According to PBEsol on HSE06 geometries, Co_Si in zinc-blende SiC (3C polytype, charge -1, spin 2, about D2d symmetry, nucleus: Si with 4 C at 1.85 to 1.90 Å, 3.07 Å from the atom with the most spin, mean of 4 alike) (remark: not a gapped ground state in this method; the isotropic part lacks core polarization) has an isotropic ²⁹Si hyperfine coupling a of -3.77 MHz and an axial ²⁹Si hyperfine coupling b (A∥ = a + 2b) of -0.62 MHz.